{"formula": "c-Si", "case": "Pb on a lattice site, charge state q = 0", "xc": "r2SCAN meta-GGA", "shortest Pb–Si distance around Pb (×4) [Å]": 2.58, "Pb–Si stretching force constant for the 4 nearest Si neighbors [eV/Å²]": 7.4}